Al single atom on defective free-standing 1H-WSe2 monolayer with a four-atom vacancy (1 W + 3 neighbouring Se) cut from the upper side, at the saddle point for penetration through the sheet by r2SCAN+rVV10 -> nearest-neighbor Al–Se distance 2.68 Å